r2SCAN+rVV10 gives the etch step *Sr + *OH + HF(g) + H2O(g) → *Sr-F + H2O(g) + H2O(g) (HF turning OH into H2O, with H2O as the proton's relay, with its F going to Sr) on hydroxylated tetragonal SrTiO3(001), SrO-ended, with 3.3 OH that bridge two Sr and 3.3 lattice OH per nm² (cell area 1.21 nm²) (remark: the saddle covers only a later part of the step; the saddle may be that of another motion; the surface is metastable, as it has a lower form) a Sr-F separation at the saddle point (bond formed in the reaction) of 3.47 Å, a O-H distance at the transition state (a bond that the reaction forms, shorter of two) of 0.98 Å, a O-H distance at the transition state (a bond that the reaction forms, longer of two) of 1.02 Å, a F-H separation at the saddle point (bond broken in the reaction) of 1.75 Å, an O-H separation at the saddle point (bond broken in the reaction) of 2.72 Å and an O-Sr distance at the transition state, a bond that the reaction breaks, shorter of two of 2.62 Å.